crystal; system; functional; remark; electron affinity from the bulk CBM at the positive polar surface [eV]; bulk-referenced electron affinity (negative polarization face) [eV]
vacuum-separated HfO₂ (001) slab containing 2 cation planes and constructed from the non-centrosymmetric orthorhombic structure (space group Pca2_1); polar axis c, with 1 × (OH⁻ added on the positive face and H⁺ added on the negative face) per 26 Å² cell; r2SCAN+rVV10; "not checked against measurements; sensitive to the arrangement of H; the k-mesh can miss a band edge"; 2.03; 1.71